Calculated properties

Calculations on CdZr (space group P4mm, no. 99) with r²SCAN (remark: the magnetic order is undecided) yield a largest local moment of 0.47 μB, a volume magnetization μ_0M of 0.00 T, an abs(P(E_F)) of 0.0 % and an energy advantage of parallel spin alignment over the best alternative arrangement of -0.6 meV per magnetic atom.

With r²SCAN, we obtain for YMgPb (space group P4/nmm) a largest local moment of 0.29 μB, a volume magnetization μ_0M of 0.12 T, an abs(P(E_F)) of 7 % and an energy advantage of parallel spin alignment over the best alternative arrangement of 21 meV per magnetic atom.

Calculations on Hg2Y (space group P6/mmm, no. 191) with r²SCAN yield a largest local moment of 0.14 μB, a volume magnetization μ_0M of 0.04 T, an abs(P(E_F)) of 31 % and an energy advantage of parallel spin alignment over the best alternative arrangement of 11 meV per magnetic atom.

With r²SCAN, we obtain for HoMnO3 (space group Pnma) (remark: 4f moments left out) a largest local moment of 3.23 μB, a volume magnetization μ_0M of 0.00 T and an energy advantage of parallel spin alignment over the best alternative arrangement of -6 meV per magnetic atom.

Calculations on Ni15Co5Ti3P6 (space group R3m, no. 160) with r²SCAN (remark: the magnetic order is undecided) yield a largest local moment of 0.36 μB, a volume magnetization μ_0M of 0.00 T, an abs(P(E_F)) of 2 % and an energy advantage of parallel spin alignment over the best alternative arrangement of -1 meV per magnetic atom.

Calculations on SrYbPbH2 (space group I4mm) with r²SCAN (remark: the magnetic order is undecided) yield a largest local moment of 0.31 μB, a volume magnetization μ_0M of 0.04 T, an abs(P(E_F)) of 87 % and an energy advantage of parallel spin alignment over the best alternative arrangement of 1.2 meV per magnetic atom.

Calculations on ArZrCl3 (space group P6_3/mmc, no. 194) with r2SCAN+rVV10 yield a largest local moment of 0.07 μB, a volume magnetization μ_0M of 0.01 T and an abs(P(E_F)) of 10 %.

With r²SCAN, we obtain for ZnRh2Co (space group I-4m2, no. 119) (remark: the magnetic order is undecided) a largest local moment of 2.13 μB, a volume magnetization μ_0M of 0.70 T, an abs(P(E_F)) of 45 % and an energy advantage of parallel spin alignment over the best alternative arrangement of 4 meV per magnetic atom.

Calculations on TiPbSe2 (space group R-3m, no. 166) with r²SCAN (remark: the magnetic order is undecided) yield a largest local moment of 0.46 μB, a volume magnetization μ_0M of 0.00 T, an abs(P(E_F)) of 0.0 % and an energy advantage of parallel spin alignment over the best alternative arrangement of 0.0 meV per magnetic atom.

Calculations on NiSc2CaC4 (space group Immm, no. 71) with r²SCAN yield a largest local moment of 0.56 μB, a volume magnetization μ_0M of 0.11 T, an abs(P(E_F)) of 13 % and an energy advantage of parallel spin alignment over the best alternative arrangement of 10 meV per magnetic atom.

Calculations on CoThH3 (space group Pm-3m, no. 221) with r²SCAN yield a largest local moment of 1.11 μB, a volume magnetization μ_0M of 0.00 T, an abs(P(E_F)) of 0.0 % and an energy advantage of parallel spin alignment over the best alternative arrangement of -67.6 meV per magnetic atom.

Calculations on MoCoLi3O5 (space group P-1, no. 2) with r2SCAN+U (remark: the magnetic order is undecided) yield a largest local moment of 2.57 μB, a volume magnetization μ_0M of 0.00 T and an energy advantage of parallel spin alignment over the best alternative arrangement of -11 meV per magnetic atom.

With r2SCAN+rVV10, we obtain for VMnTe2 (space group R-3m, no. 166) a largest local moment of 4.39 μB, a volume magnetization μ_0M of 0.00 T and an energy advantage of parallel spin alignment over the best alternative arrangement of -23 meV per magnetic atom. In experiments on Mn0.5V0.5Te (alloy, NiAs type, P63/mmc), the ordered moment is 4.8 μB (for Mn, saturation moment per Mn ion, neutron diffraction).

With r²SCAN, we obtain for Au2V3LiH4 (space group P4/mmm, no. 123) a largest local moment of 1.51 μB, a volume magnetization μ_0M of 0.00 T and an abs(P(E_F)) of 0.0 %.

Calculations on Mn3MoO6 (space group R3) with r2SCAN+U (remark: the magnetic order is undecided) yield a largest local moment of 4.14 μB, a volume magnetization μ_0M of 0.51 T and an energy advantage of parallel spin alignment over the best alternative arrangement of -19 meV per magnetic atom.

With r²SCAN, we obtain for PdMnSi (space group P-62m, no. 189) a largest local moment of 3.71 μB, a volume magnetization μ_0M of 0.00 T, an abs(P(E_F)) of 0.0 % and an energy advantage of parallel spin alignment over the best alternative arrangement of -5 meV per magnetic atom.